Simulation summary

α-cristobalite SiO2(101) with 4.9 single silanols per nm², C atom (in C8H17FeN2; bonded to 3 H and C; C-C 1.50 Å) of the adsorbed product of the step O-H* + Fe(iPr-amd)2 → O-Fe(iPr-amd)* + HiPr-amd (iPr-amd = N,N'-diisopropylacetamidinato), coverage 0.61 per nm²; r2SCAN+rVV10 (remark: the product may have lower forms); C–H bond length: 1.09 Å; perpendicular height above the outermost heavy atom of the adsorbate-free substrate: 3.9 Å
hydroxylated α-Al₂O₃(0001) surface with 15.3 bridging OH groups per nm², C atom (in a molecule with no bond to the surface; bonded to 3 H and Pt; one of 3 alike) of intact adsorbed Pt(MeCp)Me3, θ = 0.73 nm⁻²; r2SCAN+rVV10; C–H bond length: 1.09 Å; C–Pt bond length: 2.06 Å; perpendicular height above the outermost heavy atom of the adsorbate-free substrate: 5.6 Å
adsorbate-free Ru (0001) facet, C atom (bonded to H and 2 C, and to Ru of the surface; one of 4 alike) of intact adsorbed HfCp2Cl2, θ = 0.99 nm⁻²; r2SCAN+rVV10 (remark: partly dissociated, with a bond stretched by over 18%); C–H bond length: 1.08 Å; shortest C-C bond distance: 1.43 Å; maximum C–C bond length: 1.45 Å; adsorbate–surface C–Ru bond length: 2.18 Å; perpendicular height above the outermost heavy atom of the adsorbate-free substrate: 2.2 Å
OH-terminated m-ZrO₂(1̄11) (4.5 bridging OH nm⁻²), C atom (bonded to 2 H, C and Al, and to Zr of the surface) of intact adsorbed AlEt3, θ = 0.75 nm⁻²; r2SCAN+rVV10 (remark: a bond of the surface opens); C–H bond length: 1.11 Å; r(C-C): 1.53 Å; C–Al bond length: 2.03 Å; adsorbate–surface C–Zr bond length: 2.88 Å; perpendicular height above the outermost heavy atom of the adsorbate-free substrate: 1.1 Å
pristine monoclinic HfO₂(1̄11), C atom (bonded to H and 2 C; one of 2 alike) of intact adsorbed thiophene, θ = 0.76 nm⁻²; r2SCAN+rVV10; C–H bond length: 1.08 Å; shortest C-C bond distance: 1.36 Å; maximum C–C bond length: 1.43 Å; perpendicular height above the outermost heavy atom of the adsorbate-free substrate: 2.2 Å